Computed values

crystal	space group	system	functional	surface energy per unit area [J/m²]
Ag3Ga2Sr(110)	C2/m, no. 12	d_slab = 8.2 Å	DFT (PBEsol)	0.97